{"compound": "MgMoPd6", "space_group": "P4/mmm, tetragonal", "method": "PBEsol", "electronic DOS in a window of about ±0.2 eV centered on the Fermi energy [states/eV per atom]": 0.509, "arithmetic mean of the Voigt and Reuss shear moduli [GPa]": 88.74, "isotropic Young's modulus in the Voigt–Reuss–Hill (VRH) scheme [GPa]": 229.8, "second-order elastic constant C11 [GPa]": 273.7, "second-order elastic constant C12 [GPa]": 151.9, "second-order elastic constant C13 [GPa]": 143.3}
{"compound": "In2B3N2Sb3", "space_group": "Imm2, orthorhombic", "method": "LDA", "remark": "doubtful", "electronic DOS in a window of about ±0.2 eV centered on the Fermi energy [states/eV per atom]": 0.299}
{"compound": "rock salt magnesium selenide", "space_group": "Fm-3m, cubic", "system": "-4.5% strain along the [111] axis, no transverse cell relaxation", "method": "PBEsol", "static dielectric constant ε0": 14.9}
{"compound": "PdIn2F6", "space_group": "Fm-3m", "method": "LDA", "formation energy [eV atom⁻¹]": -1.62}
{"compound": "Rb2MgCdAs2", "space_group": "P-4m2, tetragonal", "method": "HSEsol", "theoretical VBM–CBM gap [eV]": 1.05}
{"compound": "Co3CuAl4", "space_group": "P4/mmm, tetragonal", "method": "SevenNet-0 (machine-learned potential)", "arithmetic mean of the Voigt and Reuss shear moduli [GPa]": 48.73, "isotropic Young's modulus in the Voigt–Reuss–Hill (VRH) scheme [GPa]": 132.1, "second-order elastic constant C11 [GPa]": 194.7, "second-order elastic constant C12 [GPa]": 130.6, "second-order elastic constant C13 [GPa]": 134.0, "second-order elastic constant C33 [GPa]": 183.3}
{"compound": "Ni2SiO4", "space_group": "Fd-3m", "system": "+0.8% biaxial strain in the (110) plane", "method": "r2SCAN", "softest optical mode frequency at q = 0 (negative if unstable) [cm-1]": 163.8}
{"compound": "BaBiAsO6", "space_group": "P312, trigonal", "method": "PBEsol", "arithmetic mean of the Voigt and Reuss shear moduli [GPa]": 38.33, "isotropic Young's modulus in the Voigt–Reuss–Hill (VRH) scheme [GPa]": 100.9, "second-order elastic constant C11 [GPa]": 189.1, "second-order elastic constant C12 [GPa]": 97.42, "second-order elastic constant C13 [GPa]": 49.25}